First-principles data

Calculations on the reaction Hf(NMe2)4 → HfC8H24N4(H)* (in which the surface's O-H bond parts, with what it took from the surface in brackets; Hf(NMe2)4 = tetrakis(dimethylamido)hafnium) at a full inhibitor layer of 1,2-ethanedithiol (bound by ethanedithiol + OH* → C2H5S2* + H2O; 3.3 per nm²), less one molecule per cell, on amorphous HfO$_{2}$ surface with an OH density of 6.7 nm⁻² (at a gas pressure of 10 Pa, in a 1.19 nm² simulation cell) with transition-state theory on optB88-vdW//r²SCAN+rVV10 (remark: not checked against measurements; from a constrained structure, not a true saddle; one patch of a glass that a learned potential made; the product can fall back, so it assumes a further step that takes 1 s; with estimated vibrations) yield a log10 of the net rate per site in s⁻¹, ignoring competing reactions (150 °C) of 1.3, a log10 of the net rate per site in s⁻¹, ignoring competing reactions (250 °C) of -3.0 and a log10 of the net rate per site in s⁻¹, ignoring competing reactions (350 °C) of -5.8.

Calculations on the reaction [C2H5S]* + MoCl5 → Cl* + [C2H5S]MoCl4* at a full inhibitor layer of diethyl sulfide (bound by Et2S → C2H5S* + C2H5*; 2.2 per nm²) on clean TiN(100) surface (at a gas pressure of 10 Pa, in a 1.78 nm² simulation cell) with transition-state theory on optB88-vdW//r²SCAN+rVV10 (remark: not checked against measurements; from a constrained structure, not a true saddle; in the adsorbed product the ligand only bridges to the surface; no saddle was found; other bonds change too; the product can fall back, so it assumes a further step that takes 1 s; the separated products may be too high; with estimated vibrations) yield a log10 of the net rate per site in s⁻¹, ignoring competing reactions (250 °C) of -1.1, a log10 of the net rate per site in s⁻¹, ignoring competing reactions (400 °C) of -0.9 and a log10 of the net rate per site in s⁻¹, ignoring competing reactions (550 °C) of -0.7.